Task: estimate the PET-OMAD-S (machine-learned potential) result for C15 Pt2La in #227.
Answer: formation enthalpy -1.13 eV atom⁻¹

Task: estimate the DFT-LDA result for LiPbAlP2 in #47.
Answer: formation enthalpy -0.04 eV atom⁻¹

Q: What does DFT (r2SCAN) give for BaAl2SnO6 in P4/mmm?
A: The formation enthalpy is -2.50 eV atom⁻¹.

Task: estimate the SevenNet-0 (machine-learned potential) result for AuCuSn8 in C222.
Answer: formation enthalpy -0.04 eV atom⁻¹

Q: What does DFT (PBE) give for MoCoSi in #189?
A: The formation enthalpy is -0.43 eV atom⁻¹.

Task: estimate the DFT-LDA result for Co3Sn2Te2 in #166 (remark: doubtful: it includes the strain energy of another functional's geometry).
Answer: formation enthalpy -0.04 eV atom⁻¹

Q: What does rev-vdW-DF2 give for WMoAs2I2 in #187?
A: The formation enthalpy is 0.24 eV atom⁻¹.

Task: estimate the DFT (r2SCAN) result for CdHgZnSe3 in #8.
Answer: formation enthalpy -0.60 eV atom⁻¹